6R-TaS2 (R3m), Cu substituting for Ta (site 1 of 2), 1 in 8 by rVV10 -> substitution energy E$_{sub}$ 3.19 eV
Al1 Ge1 La1 O5 (C2/c, no. 15), N incorporated on the O sublattice (3-fold site), 1 in 20 by PBEsol -> substitution energy E$_{sub}$ 5.52 eV
SrSn2 (P-3m1), Bi substituting for Sn, 1 in 18 by BLYP (remark: doubtful: it includes the strain energy of another functional's geometry) -> substitution energy E$_{sub}$ 0.43 eV
Bi1 Mg2 Pd1 (P4/mmm, no. 123), Zn incorporated on the Mg sublattice, 1 in 16 by HSE06 -> substitution energy E$_{sub}$ 0.50 eV
Ca2 N1 Ni1 Pt1 (P4/mmm, no. 123), Sn incorporated on the Pt sublattice, 1 in 6 by r2SCAN+SOC -> substitution energy E$_{sub}$ 0.91 eV
MgYAl4 (P-3m1), Sn substituting for Mg, 1 in 6 by HSE06 (remark: doubtful: it includes the strain energy of another functional's geometry) -> substitution energy E$_{sub}$ 0.46 eV
Be1 S2 Zn1 (I$\bar{4}$2d, no. 122), Ga incorporated on the Zn sublattice, 1 in 8 by PBEsol -> substitution energy E$_{sub}$ 1.68 eV
Al1 Ga9 Mg2 (P4/mmm, no. 123), Si incorporated on the Ga sublattice (site 1 of 4), 1 in 18 by r²SCAN -> substitution energy E$_{sub}$ 0.77 eV
Al2 Ni3 Sr1 (P6/mmm, no. 191), Zn incorporated on the Al sublattice, 1 in 12 by OFR2 (remark: doubtful: it includes the strain energy of another functional's geometry) -> substitution energy E$_{sub}$ 0.62 eV
weissbergite (TlSbS2) (P-1), P substituting for S (site 4 of 4), 1 in 16 by HSE06 (remark: doubtful: it includes the strain energy of another functional's geometry) -> substitution energy E$_{sub}$ 2.28 eV
Mo1 S2 Te2 Ti1 (P$\bar{6}$m2, no. 187), Sb incorporated on the Mo sublattice, 1 in 4 by vdW-DF-cx (remark: doubtful: it includes the strain energy of another functional's geometry) -> substitution energy E$_{sub}$ 3.21 eV
Mo4Al3 (I4/mmm), Pb substituting for Al (next to 8 Al and 6 Mo), 1 in 15 by vdW-DF3-opt1 (remark: doubtful: it includes the strain energy of another functional's geometry) -> substitution energy E$_{sub}$ 1.95 eV
HfNi2Si2 (I4/mmm), Ge substituting for Si, 1 in 18 by PBEsol -> substitution energy E$_{sub}$ 0.74 eV
Cu3 Ni1 Si4 Zr2 (P$\bar{4}$m2, no. 115), Ag incorporated on the Cu sublattice (site 1 of 3), 1 in 12 by PBEsol -> substitution energy E$_{sub}$ 1.24 eV
La2BiTe (R-3m), Se substituting for Te, 1 in 7 by BLYP (remark: doubtful: it includes the strain energy of another functional's geometry) -> substitution energy E$_{sub}$ -0.64 eV
Ba5 O14 V5 (P$\bar{3}$m1, no. 164), Bi incorporated on the vanadium sublattice (site 2 of 3), 1 in 5 by PBEsol -> substitution energy E$_{sub}$ 3.99 eV
NaLiBa2H6 (P4/mmm), Ca substituting for Na, 1 in 4 by r²SCAN -> substitution energy E$_{sub}$ 0.30 eV
AlB2-type YB2 (P6/mmm), Bi substituting for Y, 1 in 8 by HSE06 -> substitution energy E$_{sub}$ 4.15 eV
Cr1 Ga1 Pt6 (P4/mmm, no. 123), Pb incorporated on the Ga sublattice, 1 in 4 by BEEF-vdW (remark: doubtful: it includes the strain energy of another functional's geometry) -> substitution energy E$_{sub}$ 1.59 eV
Ge8 S1 Se3 Te4 (Pm, no. 6), P incorporated on the Te sublattice (site 4 of 4), 1 in 8 by rVV10 -> substitution energy E$_{sub}$ 0.84 eV
rhombohedral barium titanium oxide, Pb incorporated on the Ti sublattice, 1 in 7 by HSE06 (remark: doubtful: it includes the strain energy of another functional's geometry) -> substitution energy E$_{sub}$ 7.91 eV
ZnO2 (Pa-3), Al substituting for Zn, 1 in 16 by r2SCAN+D4 -> substitution energy E$_{sub}$ -1.78 eV
Co7 Fe1 Ni2 (P$\bar{1}$, no. 2), Mn incorporated on the Co sublattice (next to 9 Co, 1 Fe and 2 Ni), 1 in 21 by SevenNet-l3i5 (machine-learned potential) -> substitution energy E$_{sub}$ 0.17 eV
As4 Cd1 Ga2 Sn1 (I$\bar{4}$2m, no. 121), Sc incorporated on the Sn sublattice, 1 in 5 by r²SCAN (remark: doubtful) -> substitution energy E$_{sub}$ -1.05 eV